Computed values

| crystal | space group | system | theory | result |
|---|---|---|---|---|
| rhombohedral BiSr₂I | R3̄m | - | r2SCAN+rVV10 | formation energy -1.47 eV/atom |
| monoclinic Al₃Ga₆InMg₅Te₂₀ | C2 | - | DFT (r2SCAN) | volume 33.0 Å³/atom |
| orthorhombic VTi₂GaO₈ | Cmce | (001) face, against: water | band alignment in G0W0 (on r2SCAN's bands) | ionisation energy by G0W0 8.32 eV; electron affinity by G0W0 5.80 eV; margin for making hydrogen at pH 7 by G0W0 -1.77 eV; margin for making oxygen at pH 7 by G0W0 3.07 eV; limiting margin for splitting neutral water by G0W0 -1.77 eV |
| tetragonal AlCuSi₂P₄ | I4̄2m | - | DFT (r2SCAN) | density 3.05 g/cm³; energy above competing phases 34 meV/atom; cohesive energy 4.17 eV/atom |